Simulation summary

| compound | space group | functional | average Co-site bond length (6 nearest neighbors) [angstrom] |
|---|---|---|---|
| Co2TaN3 | C2/m, #12 | r2SCAN | 2.064 |
| KRbCd2Co2Cl12 | C2, #5 | r2SCAN | 2.265 |